Computed values

## quartz (SiO2) (space group P3_221, trigonal), (0001) face, film 5.5 angstroms in thickness
PBE+D3(BJ) results
electron affinity: 4.5 eV
expt.: SiO2 (amorphous): electron affinity 0.9 eV (300 K, approximate)

## Pb2TiSnO6 (space group R3m, rhombohedral)
MACE-MPA-0 (machine-learned potential) results
atomic volume: 14 A^3/atom

## Ag2Ti2SiGe (space group Pmn2_1, orthorhombic)
PBEsol results
density of states within about 0.4 eV of the Fermi energy: 0.729 states/eV per atom

## Sc2GaAl3N6(100) surface (space group C2/m, monoclinic), film 4.5 angstroms in thickness
PBE results
E_vac − E_F: 3.4 eV

## Cs2AgGaCl6 (space group P-3m1)
PBE results
remark: without LO-TO splitting
ω_max(Γ): 259 cm-1

## In2GaSb3 (space group Imm2), (010) surface, 6.9 Å film
PW91 results
E_vac − E_VBM: 4.4 eV

## PdPtSe2S2 (space group P-1, triclinic)
LDA results
remark: doubtful: it relaxed to a cell whose proportions differ from the given one's by over 8%
formation energy per atom: -0.3 eV/atom

## Si7C (space group P-43m, cubic), P_Si (next to 1 C), substitution level 1/28
PBEsol results
ΔE_sub: 0.1 eV

## YCu2Er (space group Fm-3m, cubic), Li_Cu, substitution level 1/16
PBEsol results
density of states within about 0.4 eV of the Fermi energy: 1.679 states/eV per atom
spin polarization near E_F: -62.37 %
largest local spin magnetic moment μ_spin: 2.537 μ_B

## NaInSe2(11-20) surface (space group R-3m, rhombohedral), film 4.0 angstroms in thickness
MACE-MPA-0 (machine-learned potential) results
surface energy σ: 0.2 J m⁻²

## NbP(100) surface (space group I4_1md, tetragonal), film 8.4 angstroms in thickness
PET-OMat-S+D3(BJ) (machine-learned potential) results
surface energy σ: 3.3 J m⁻²

## Rh3Al (space group P63/mmc), (0001) surface, 4.3 Å film
PBEsol results
E_vac − E_F: 4.9 eV

## SnGeSeTe (space group R3m, rhombohedral)
PET-MAD-S 1.6 (machine-learned potential) results
remark: doubtful: it relaxed to a cell whose proportions differ from the given one's by over 8%
C44: 27.15 GPa
polycrystalline Poisson's ratio ν (Hill average): 0.228
longitudinal sound speed in the polycrystalline material: 2.990 km/s
transverse acoustic velocity v_T in polycrystalline form: 1.776 km/s
Debye temperature derived from elastic moduli: 191.8 K

## CdSiNSb(11-20) surface (space group P3m1, trigonal), film 5.9 angstroms in thickness
LDA results
electron affinity: 4.3 eV

## ordered CdSe0.5Te0.5 (space group P-4m2, tetragonal)
PBEsol results
unit cell dimension a: 4.456 Å
c lattice constant: 6.273 Å

## NbWSe4 (space group P-6m2, hexagonal), Ga_W, substitution level 1/4
MACE-MPA-0 (machine-learned potential) results
remark: doubtful: it includes the strain energy of another functional's geometry
ΔE_sub: 1.7 eV